{"formula": "BiTeCl/SnS2 heterobilayer", "xc": "r2SCAN+rVV10 with HSE06 band edges", "remark": "this method failed a lab check: barrier for holes", "valence-band edge of the bottom layer above that of the top layer [eV]": -0.191}
{"formula": "Y2PdPtIn4", "sg": "Amm2", "xc": "r2SCAN", "EFG Vzz (Pt) [×10²¹ V/m²]": 11.3, "asymmetry parameter of the electric field gradient at Pt": 0.15}
{"formula": "rhombohedral ScWN3", "sg": "R3c, no. 161", "case": "tungsten interstitial (W_i), in equilibrium with the phases into which the crystal would decompose", "xc": "r2SCAN with HSE06 band edges", "remark": "further charges may be stable", "formation energy (EF = Eg/2) [eV]": -1.61}
{"formula": "Rh3AuGa2", "sg": "P4/mmm", "xc": "r2SCAN", "EFG Vzz (Au) [×10²¹ V/m²]": 4.28, "asymmetry parameter of the electric field gradient at Au": 0.00, "absolute value of eQV_zz/h at the gold nucleus [MHz]": 56.6, "position of the highest-frequency peak in the gold NQR spectrum [MHz]": 28.3}